DFT results

Task: estimate the DFT-HSE06 result for MnVSbO6 (Pbcn).
Answer: calculated least direct gap 2.37 eV and calculated band gap with spin-orbit coupling 2.08 eV

Q: What does GW (G0W0 from r2SCAN) give for cristobalite-like GeSe2 (I-42d)?
A: The calculated least direct gap is 3.00 eV, the quasiparticle weight at valence top is 0.76, the quasiparticle weight at conduction bottom is 0.78, the calculated band gap with spin-orbit coupling is 2.72 eV and the calculated least direct gap with spin-orbit coupling is 2.93 eV.
In experiments on GeSe2 (P21/c), the band gap is 2.5 eV (crystalline). In experiments on GeSe2 (amorphous, glass), the optical gap is 2.24 eV (approximate).

Task: estimate the DFT-HSE06 result for Ag2 Ge1 Mn2 S6 (C2/m, monoclinic).
Answer: calculated least direct gap 1.00 eV

Q: What does DFT-r2SCAN give for K2 O12 Pd1 Te3 (R-3m, rhombohedral)?
A: The calculated least direct gap is 1.78 eV and the calculated band gap with spin-orbit coupling is 1.70 eV.